formula & case & theory & remark & result \\
\hline
CoSi2(001)/Pca2_1-Hf0.5Zr0.5O2(001)/CoSi2(001) junction in short circuit with Si termination of both electrodes & 8 cation planes thick, ordered alloy, fluorite-type CoSi2 strained to fit the film, abrupt single-domain model, polarization counted from cubic fluorite, with 1/2 O removed for each outermost cation at its top interface, polarized away from the top interface & RPBE on r2SCAN+rVV10 geometries & the same calculation in HSE06 missed its lab check; the electrode is strained by up to 5.1% & electron barrier (interface that the polarization points away from) 1.59 eV; electron barrier (interface that the polarization points toward) 1.44 eV; hole barrier (interface that the polarization points away from) 2.56 eV; hole barrier (interface that the polarization points toward) 2.71 eV \\
a shorted capacitor of tetragonal (P4mm) KNbO3 (001) between Rh-ended RhAl(001) electrodes & 16 cation planes thick, ending in NbO2 below and KO above, CsCl-type RhAl strained to fit the film, abrupt single-domain model, polarized toward the top interface & LDA on r2SCAN+rVV10 geometries & the same calculation in HSE06 missed its lab check; the electrode is strained by up to 5.6%; sensitive to the k-mesh; carriers spilled into the film in r2SCAN+rVV10, so barriers and fields reflect a pinned band edge, not the interface & electron barrier (interface that the polarization points away from) -0.11 eV; electron barrier (interface that the polarization points toward) -0.26 eV; hole barrier (interface that the polarization points away from) 1.63 eV; hole barrier (interface that the polarization points toward) 1.78 eV \\
wurtzite Zn0.67Mg0.33O(0001) capacitor with Zr-terminated ZrB2(0001) electrodes under short-circuit boundary conditions & 8-cation-plane film, minority cations ordered in zigzag chains, AlB2-prototype ZrB2 strained to the film's in-plane lattice, single domain & r2SCAN+rVV10 & the same calculation in HSE06 missed its lab check; an interface reacted; sensitive to the k-mesh; carriers spilled into the film in r2SCAN+rVV10, so barriers and fields reflect a pinned band edge, not the interface & electron barrier (interface that the polarization points away from) -0.84 eV; electron barrier (interface that the polarization points toward) 0.14 eV; hole barrier (interface that the polarization points away from) 2.96 eV; hole barrier (interface that the polarization points toward) 1.98 eV \\
wurtzite Ga0.67Sc0.33N(0001) sandwiched between short-circuited Re(0001) electrodes & 8 cation monolayers, zigzag-chain minority-cation order, hcp Re epitaxially strained to the film, single-domain state & PBEsol with a finer k-mesh on r2SCAN+rVV10 geometries & the same calculation in HSE06 missed its lab check; an interface reacted & electron barrier (interface that the polarization points away from) 1.32 eV; electron barrier (interface that the polarization points toward) 1.43 eV; hole barrier (interface that the polarization points away from) 1.68 eV; hole barrier (interface that the polarization points toward) 1.57 eV \\
shorted FeCAP made of (111)-oriented Pca21 Hf0.5Zr0.5O2 and Ru(0001) electrodes & 6 cation planes thick, ordered alloy, hcp Ru strained to fit the film, abrupt single-domain model, polarization counted from cubic fluorite, with Sc in place of all the outermost cations and 1/2 O removed for each outermost cation at its top interface, polarized toward the top interface & PBEsol on r2SCAN+rVV10 geometries & the same calculation in HSE06 missed its lab check & electron barrier (interface that the polarization points away from) 1.55 eV; electron barrier (interface that the polarization points toward) 1.86 eV; hole barrier (interface that the polarization points away from) 2.44 eV; hole barrier (interface that the polarization points toward) 2.13 eV \\
short-circuited CoSi2(111)/wz-Zn0.67Mg0.33O(0001)/CoSi2(111) heterostructure with each electrode terminated by its Si plane & 8 cation planes thick, ordered alloy with zigzag chains of the rarer cation, fluorite-type CoSi2 strained to fit the film, single domain & RPBE on r2SCAN+rVV10 geometries & the same calculation in HSE06 missed its lab check; an electrode reconstructed; an interface reacted; a band edge is near the Fermi level in r2SCAN+rVV10, so carriers may spill into the film & electron barrier (interface that the polarization points away from) -0.35 eV; electron barrier (interface that the polarization points toward) 0.02 eV; hole barrier (interface that the polarization points away from) 2.18 eV; hole barrier (interface that the polarization points toward) 1.81 eV \\
shorted FeCAP made of (001)-oriented Pca21 ZrO2 and W(110) electrodes & 8 cation planes thick, bcc W strained to fit the film, abrupt single-domain model, polarization counted from cubic fluorite, with 1/2 O added for each outermost cation at its top interface, polarized away from the top interface & TASK on r2SCAN+rVV10 geometries & the same calculation in HSE06 missed its lab check & electron barrier (interface that the polarization points away from) 1.83 eV; electron barrier (interface that the polarization points toward) 2.25 eV; hole barrier (interface that the polarization points away from) 3.29 eV; hole barrier (interface that the polarization points toward) 2.87 eV \\
short-circuited TiN(111)/wz-Al0.67Sc0.33N(0001)/TiN(111) heterostructure with each electrode terminated by its Ti plane & 8 cation planes thick, ordered alloy with zigzag chains of the rarer cation, rock-salt TiN strained to fit the film, single domain, with Si in place of all the outermost cations at its top interface, polarized toward the top interface & RPBE on r2SCAN+rVV10 geometries & the same calculation in HSE06 missed its lab check; the electrode is strained by up to 5.6% & electron barrier (interface that the polarization points away from) 0.57 eV; electron barrier (interface that the polarization points toward) 1.71 eV; hole barrier (interface that the polarization points away from) 2.40 eV; hole barrier (interface that the polarization points toward) 1.26 eV \\
short-circuited ZrB2(0001)/ZrO2(001)/ZrB2(0001) capacitor with a polar Pca2_1 film and Zr-terminated electrodes & MFM stack with abrupt interfaces, single-domain FE of 8 cation layers, AlB2-type ZrB2 strained to the FE lattice, P counted from nonpolar cubic fluorite & RPBE on r2SCAN+rVV10 geometries & the same calculation in HSE06 missed its lab check; the film became distorted at an interface & electron barrier (interface that the polarization points away from) 0.77 eV; electron barrier (interface that the polarization points toward) 0.37 eV; hole barrier (interface that the polarization points away from) 3.15 eV; hole barrier (interface that the polarization points toward) 3.55 eV \\
short-circuited TiN(111)/Hf0.5Zr0.5O2(001)/TiN(111) capacitor with a polar Pca2_1 film and Ti-terminated electrodes & 8 cation planes thick, ordered alloy, rock-salt TiN strained to fit the film, single domain, polarization counted from cubic fluorite, with Ga in place of all the outermost cations and 1/2 O removed for each outermost cation at its top interface, polarized away from the top interface & HSE06 band edges on the r2SCAN+rVV10 line-up & this method missed its lab check; an interface reacted; the film became distorted at an interface & electron barrier (interface that the polarization points away from) 2.57 eV; electron barrier (interface that the polarization points toward) 0.80 eV; hole barrier (interface that the polarization points away from) 3.23 eV; hole barrier (interface that the polarization points toward) 4.99 eV \\
a shorted capacitor of polar (Pca21) Hf0.5Zr0.5O2 (001) between RuAl(110) electrodes & 8 cation planes thick, ordered alloy, CsCl-type RuAl strained to fit the film, abrupt single-domain model, polarization counted from cubic fluorite, with 1 O removed for each outermost cation at its top interface, polarized away from the top interface & TASK on r2SCAN+rVV10 geometries & the same calculation in HSE06 missed its lab check & electron barrier (interface that the polarization points away from) 1.85 eV; electron barrier (interface that the polarization points toward) 2.12 eV; hole barrier (interface that the polarization points away from) 3.52 eV; hole barrier (interface that the polarization points toward) 3.24 eV \\
wurtzite AlN(0001) capacitor with short-circuited Pt(111) electrodes & 8 cation planes thick, fcc Pt strained to fit the film, single domain, with 1/3 F added for each outermost cation at its top interface, polarized away from the top interface & RPBE on r2SCAN+rVV10 geometries & the same calculation in HSE06 missed its lab check; an interface reacted & electron barrier (interface that the polarization points away from) 2.64 eV; electron barrier (interface that the polarization points toward) 3.08 eV; hole barrier (interface that the polarization points away from) 1.71 eV; hole barrier (interface that the polarization points toward) 1.27 eV \\
t-ZrO2(100) (space group P42/nmc) between N-terminated TiN(111) electrodes in short circuit & d = 8 cation planes, strain-clamped to the polar phase, pseudocubic (pc) setting, in-plane 4-fold axis along the polar phase's long axis, rock-salt TiN coherently strained to it, sharp single-domain model & PBEsol on r2SCAN+rVV10 geometries & the same calculation in HSE06 missed its lab check; an electrode reconstructed & electron barrier (mean of both interfaces) 1.56 eV; hole barrier (mean of both interfaces) 2.47 eV \\
zero-bias (short-circuit) FE-HfO2(001) (Pca2_1) capacitor with two LaO-terminated LaNiO3(001) contacts & 8 cation layers thick, cubic perovskite LaNiO3 electrodes strained to the film, abrupt single-domain model, P relative to cubic fluorite & PBEsol on r2SCAN+rVV10 geometries & the same calculation in HSE06 missed its lab check; the electrode is strained by up to 6.6%; an electrode reconstructed & electron barrier (interface that the polarization points away from) 3.02 eV; electron barrier (interface that the polarization points toward) 2.71 eV; hole barrier (interface that the polarization points away from) 1.32 eV; hole barrier (interface that the polarization points toward) 1.63 eV \\
a shorted capacitor of tetragonal (P4mm) PbZr0.5Ti0.5O3 (001) between Co-ended CoAl(001) electrodes & 16 cation planes thick, ending in (Zr,Ti)O2 below and PbO above, ordered alloy, CsCl-type CoAl strained to fit the film, abrupt single-domain model, polarized away from the top interface & r2SCAN+rVV10 & the same calculation in HSE06 missed its lab check; sensitive to spin; a band edge is near the Fermi level in r2SCAN+rVV10, so carriers may spill into the film & electron barrier (interface that the polarization points away from) 1.48 eV; electron barrier (interface that the polarization points toward) 0.15 eV; hole barrier (interface that the polarization points away from) 1.35 eV; hole barrier (interface that the polarization points toward) 2.68 eV \\
short-circuited TaN(111)/Hf0.5Zr0.5O2(001)/TaN(111) capacitor with a polar Pca2_1 film and Ta-terminated electrodes & 8 cation planes thick, ordered alloy, rock-salt TaN strained to fit the film, abrupt single-domain model, polarization counted from cubic fluorite, with 1/2 O added and 1/2 H added for each outermost cation at its top interface, polarized toward the top interface & HSE06 band edges on the r2SCAN+rVV10 line-up & this method missed its lab check; an electrode reconstructed & electron barrier (interface that the polarization points away from) 1.42 eV; electron barrier (interface that the polarization points toward) 1.74 eV; hole barrier (interface that the polarization points away from) 4.35 eV; hole barrier (interface that the polarization points toward) 4.02 eV \\
FE Hf0.5Zr0.5O2(111) (Pca2_1) between (111)-oriented iridium plates with no voltage across them & 6 cation planes thick, ordered alloy, fcc Ir strained to fit the film, abrupt single-domain model, polarization counted from cubic fluorite, with 1/2 O added for each outermost cation at its top interface, polarized toward the top interface & PBEsol with a finer k-mesh on r2SCAN+rVV10 geometries & the same calculation in HSE06 missed its lab check & electron barrier (interface that the polarization points away from) 1.89 eV; electron barrier (interface that the polarization points toward) 2.28 eV; hole barrier (interface that the polarization points away from) 2.15 eV; hole barrier (interface that the polarization points toward) 1.76 eV \\
short-circuited SrVO3/BaTiO3/SrVO3 (001) capacitor with a tetragonal P4mm film and VO2-terminated electrodes & ferroelectric thickness 17 cation layers, BaO terminal planes, cubic perovskite SrVO3 contacts strained to match the film, ideally abrupt interfaces, one domain & PBEsol in Quantum ESPRESSO on r2SCAN+rVV10 geometries & the same calculation in HSE06 missed its lab check; carriers spilled into the film in r2SCAN+rVV10, so barriers and fields reflect a pinned band edge, not the interface & electron barrier (interface that the polarization points away from) 0.36 eV; electron barrier (interface that the polarization points toward) -0.18 eV; hole barrier (interface that the polarization points away from) 1.45 eV; hole barrier (interface that the polarization points toward) 1.99 eV \\
tetragonal P4mm KNbO3(001) slab between two Ni-terminated NiAl(001) contacts held at the same potential & 16 cation planes thick, NbO2 bottom and KO top terminations, NiAl electrodes in the CsCl structure coherently strained to the film, atomically sharp monodomain model, upward polarization (toward the top interface) & RPBE on r2SCAN+rVV10 geometries & the same calculation in HSE06 missed its lab check; sensitive to the k-mesh; carriers spilled into the film in r2SCAN+rVV10, so barriers and fields reflect a pinned band edge, not the interface & electron barrier (interface that the polarization points away from) -0.12 eV; electron barrier (interface that the polarization points toward) -0.24 eV; hole barrier (interface that the polarization points away from) 1.76 eV; hole barrier (interface that the polarization points toward) 1.88 eV \\
short-circuited TaC(111)/wz-Zn0.67Mg0.33O(0001)/TaC(111) heterostructure with each electrode terminated by its Ta plane & 8-cation-layer film, minority cations ordered in zigzag chains, rocksalt TaC electrodes strained to the film lattice, monodomain & LDA on r2SCAN+rVV10 geometries & the same calculation in HSE06 missed its lab check; an interface reacted; a band edge is near the Fermi level in r2SCAN+rVV10, so carriers may spill into the film & electron barrier (interface that the polarization points away from) -0.23 eV; electron barrier (interface that the polarization points toward) -0.45 eV; hole barrier (interface that the polarization points away from) 1.90 eV; hole barrier (interface that the polarization points toward) 2.12 eV \\
a shorted capacitor of wurtzite Zn0.67Mg0.33O (0001) between N-ended HfN(111) electrodes & 8 cation planes thick, ordered alloy with zigzag chains of the rarer cation, rock-salt HfN strained to fit the film, abrupt single-domain model & r2SCAN+rVV10 & the same calculation in HSE06 missed its lab check; an electrode reconstructed; a band edge is near the Fermi level in r2SCAN+rVV10, so carriers may spill into the film & electron barrier (interface that the polarization points away from) 0.77 eV; electron barrier (interface that the polarization points toward) 0.09 eV; hole barrier (interface that the polarization points away from) 1.39 eV; hole barrier (interface that the polarization points toward) 2.07 eV \\
shorted FeCAP made of (001)-oriented Pca21 HfO2 and W(110) electrodes & 8 cation planes thick, bcc W strained to fit the film, abrupt single-domain model, polarization counted from cubic fluorite, with 1/2 O removed and 1/2 N added for each outermost cation at its top interface, polarized away from the top interface & PBEsol with a finer k-mesh on r2SCAN+rVV10 geometries & the same calculation in HSE06 missed its lab check & electron barrier (interface that the polarization points away from) 1.50 eV; electron barrier (interface that the polarization points toward) 2.01 eV; hole barrier (interface that the polarization points away from) 2.91 eV; hole barrier (interface that the polarization points toward) 2.40 eV \\
shorted FeCAP made of (111)-oriented Pca21 HfO2 and Co(0001) electrodes & 6 cation layers, hexagonal close-packed Co strained into lattice match with the film, sharp-interface monodomain model, P relative to Fm-3m fluorite & RPBE on r2SCAN+rVV10 geometries & the same calculation in HSE06 missed its lab check; an electrode reconstructed & electron barrier (interface that the polarization points away from) 1.82 eV; electron barrier (interface that the polarization points toward) 1.93 eV; hole barrier (interface that the polarization points away from) 2.74 eV; hole barrier (interface that the polarization points toward) 2.63 eV \\
short-circuited TiN(111)/HfO2(001)/TiN(111) capacitor with a polar Pca2_1 film and Ti-terminated electrodes & 8 cation planes thick, rock-salt TiN strained to fit the film, abrupt single-domain model, polarization counted from cubic fluorite, with 1/2 O removed and 1/2 F added for each outermost cation at its top interface, polarized toward the top interface & PBEsol on r2SCAN+rVV10 geometries & the same calculation in HSE06 missed its lab check & electron barrier (interface that the polarization points away from) 0.90 eV; electron barrier (interface that the polarization points toward) 0.86 eV; hole barrier (interface that the polarization points away from) 3.47 eV; hole barrier (interface that the polarization points toward) 3.52 eV \\